First-principles data

Q: What does PET-OMAD-S (machine-learned potential) give for ordered Hf0.5Ti0.5SnC2 in No. 156 (-3% biaxial strain in the (11-20) plane)?
A: The energy relative to the unstrained cell is 19.30 meV/atom and the mean in-plane stress, positive in tension is -6.429 GPa.

Q: What does rVV10 give for Hf3SnSe5Te3 in No. 156?
A: The bulk modulus is 32 GPa.

Q: What does HSE give for intermetallic LiZr3 in No. 194?
A: The bulk modulus is 72 GPa.

Task: estimate the GGA-PBEsol result for Mg4SnZnO6 in C2/m.
Answer: hole mass (harmonic mean over directions) 2.188 m_e, shear modulus (Hill average) 46.00 GPa, Young's modulus (Hill average) 123.9 GPa, Poisson's ratio (Hill average) 0.347 and longitudinal speed of sound in a polycrystal 6.315 km/s

Q: What does r²SCAN give for In2SnTeO8 in No. 65 (at 2 GPa)?
A: The volume is 12.2 Å³ per atom.

Q: What does GGA-PBEsol give for intermetallic Y2AgSn in No. 225?
A: The volume is 24.2 Å³ per atom.

Task: estimate the GGA-PBEsol result for LaCuGa6 in P4/mmm.
Answer: bulk modulus 84 GPa

Q: What does HSE give for Ti3C2N in No. 164 (+2.4% uniaxial strain along [1-100])?
A: The theoretical band gap is 0.00 eV.

Task: estimate the rev-vdW-DF2 result for Au2CaSnSe2Te2 in No. 5 (remark: doubtful: it relaxed to a cell whose proportions differ from the given one's by over 8%).
Answer: energy of formation -0.47 eV per atom

Task: estimate the r²SCAN result for strontium aluminum sulfide (SrAl4S7) in No. 15 (+1% uniaxial strain along [010]).
Answer: energy relative to the unstrained cell 0.456 meV/atom and uniaxial stress, positive in tension 0.602 GPa

Task: estimate the r²SCAN result for rubidium gold copper selenide (Rb2AuCuSe2) in No. 12 (+1% uniaxial strain along [001]).
Answer: longest distance from Rb to its first shell of neighbours 3.727 Å and mean transverse strain -0.265 %

Task: estimate the r²SCAN result for intermetallic BaPdAgGa in No. 160.
Answer: energy of formation -0.49 eV per atom